AlGa2P2As (I-4m2, no. 119) was studied in PBEsol, where its n∞ (orientational average) equals 3.255. Within PBEsol, the zirconium tin sulfide ZrSnS4 (I-4, no. 82) is found to have a n∞ (orientational average) of 2.477. the magnesium zinc selenide MgZn3Se4 (I-42m, no. 121) was studied in PBEsol, where its n∞ (orientational average) equals 2.568. Within PBEsol, BAlN2 (P-4m2, no. 115) is found to have a n∞ (orientational average) of 2.204 and a ne − no of 0.004.